compound  case  method  remark  result
hydroxylated α-Al₂O₃(0001) (15.3 bridging OH/nm²)  Cl atom (bonded to Al; accepting 2 H bonds from O) of intact adsorbed AlMe2Cl, coverage 0.73 per nm²  PBEsol ΔSCF on r2SCAN+rVV10 geometries  its lab check passed, but had no case like this  Cl 2p3/2 core-electron binding energy (CEBE) from the adsorbate-free substrate's vacuum level on a scale anchored to one measured line 202.80 eV
Ru(0001)-(2×2) with 0.25 ML of O in hcp sites  Cl atom (bonded to Hf, and to Ru of the surface; one of 2 alike) of intact adsorbed HfCl4, coverage 0.99 per nm²  RPBE ΔSCF on r2SCAN+rVV10 geometries  its lab check passed, but had no case like this  Cl 2p3/2 core-level binding energy relative to EF (calibrated against one experimental peak) 198.63 eV
bare RuAl(110)  Cl atom (in CH3AlCl; bonded to Al, and to Ru of the surface) of reacted AlMeCl2 (split into CH3AlCl (on Ru) and Cl (on Al and Ru)), coverage 1.00 per nm²  RPBE ΔSCF on r2SCAN+rVV10 geometries  its lab check passed, but had no case like this; other products may be lower  Cl 2p3/2 core-level binding energy relative to EF (calibrated against one experimental peak) 198.71 eV
HfO₂(1̄11) (monoclinic, fluorinated, F coverage 18.3 nm⁻²)  Cl atom (bonded to Hf, and to Hf of the surface) of intact adsorbed HfCl4, coverage 0.76 per nm²  r2SCAN ΔSCF on r2SCAN+rVV10 geometries  its lab check passed, but had no case like this; the surface is metastable, as it has a lower form; partly dissociated, with a bond stretched by over 18%; a bond of the surface opens  Cl 2p3/2 core-electron binding energy (CEBE) from the adsorbate-free substrate's vacuum level on a scale anchored to one measured line 205.45 eV
Si(100)-(2×1) with the dangling bond of every dimer atom saturated by one Cl  surface Cl atom (bonded to Sn of the adsorbate; 2.9 Å above the adsorbate-free surface's top heavy atom) beside reacted Sn(NMe2)4 (split into C4H12Cl2N2Sn (with Cl2 from the slab, with no bond to the surface) and 2 × C2H6N (on Si)), coverage 0.85 per nm²  PBEsol ΔSCF on r2SCAN+rVV10 geometries  its lab check passed, but had no case like this; other products may be lower  Cl 2p3/2 core-electron binding energy (CEBE) from the adsorbate-free substrate's vacuum level on a scale anchored to one measured line 203.71 eV
clean Ir(111) surface  Cl atom (bonded to Hf) of intact adsorbed HfCl4, coverage 0.98 per nm²  r2SCAN ΔSCF on r2SCAN+rVV10 geometries  its lab check passed, but had no case like this; a charge-transfer final state, so the main line may lie higher  Cl 2p3/2 core-level binding energy relative to EF (calibrated against one experimental peak) 198.17 eV
amorphous SiO₂ surface at a coverage of 4.1 OH per nm²  Cl atom (in AlCl2; bonded to Al; accepting 2 H bonds from O) of the adsorbed product of the step O-H* + AlCl3 → O-AlCl2* + HCl, coverage 0.69 per nm²  r2SCAN ΔSCF on r2SCAN+rVV10 geometries  its lab check passed, but had no case like this; one small patch, and a learned potential made the glass; the surface is metastable, as it has a lower form; the product may have lower forms  Cl 2p3/2 core-electron binding energy (CEBE) from the adsorbate-free substrate's vacuum level on a scale anchored to one measured line 205.46 eV
Mo(110) with half a monolayer of O adsorbed at three-fold hollows in a (2×1) pattern  Cl atom (bonded to 3 Mo of the surface) of reacted Si(nPr)Cl3 (split into C3H7Cl2Si (on O) and Cl (on Mo)), coverage 0.89 per nm²  PBEsol ΔSCF on r2SCAN+rVV10 geometries  its lab check passed, but had no case like this; other products may be lower  Cl 2p3/2 core-level binding energy relative to EF (calibrated against one experimental peak) 199.20 eV
bare W(110)  Cl atom (in Cl2MoO; bonded to Mo, and to 2 W of the surface) of the adsorbed product of the step MoO2Cl2 → MoOCl2* + O*, coverage 0.88 per nm²  r2SCAN ΔSCF on r2SCAN+rVV10 geometries  its lab check passed, but had no case like this; the product may have lower forms  Cl 2p3/2 core-level binding energy relative to EF (calibrated against one experimental peak) 198.97 eV
clean NiSi(010) (Pnma setting, b the shortest axis)  Cl atom (bonded to Hf, and to Ni of the surface; one of 2 alike) of intact adsorbed HfCl4, coverage 0.89 per nm²  PBEsol ΔSCF on r2SCAN+rVV10 geometries  its lab check passed, but had no case like this; the thin slab distorts; the surface is metastable, as it has a lower form  Cl 2p3/2 core-level binding energy relative to EF (calibrated against one experimental peak) 198.99 eV
clean (0001) surface of β-Si₃N₄  Cl atom (bonded to H, and to Si of the surface) of intact adsorbed HCl, coverage 0.67 per nm²  r2SCAN ΔSCF on r2SCAN+rVV10 geometries  its lab check passed, but had no case like this; the surface is metastable, as it has a lower form; at best metastable, as a reacted form is lower  Cl 2p3/2 core-electron binding energy (CEBE) from the adsorbate-free substrate's vacuum level on a scale anchored to one measured line 207.74 eV
amorphous InGaZnO₄ surface at a coverage of 6.9 OH per nm²  Cl atom (bonded to Si; accepting an H bond from O; one of 3 alike) of intact adsorbed SiCl4, coverage 0.86 per nm²  HSE06 ΔSCF on r2SCAN+rVV10 geometries  its lab check passed, but had no case like this; one small patch, and a learned potential made the glass; the surface is metastable, as it has a lower form; at best metastable, as a reacted form is lower  Cl 2p3/2 core-electron binding energy (CEBE) from the adsorbate-free substrate's vacuum level on a scale anchored to one measured line 203.74 eV
clean Rh(111) surface  Cl atom (in Cl2Si; bonded to Si, and to Rh of the surface; one of 2 alike) of reacted Si2Cl6 (split into 2 × Cl2Si (on Rh) and 2 × Cl (on Rh)), coverage 1.01 per nm²  r2SCAN ΔSCF on r2SCAN+rVV10 geometries  its lab check passed, but had no case like this; other products may be lower  Cl 2p3/2 core-level binding energy relative to EF (calibrated against one experimental peak) 198.80 eV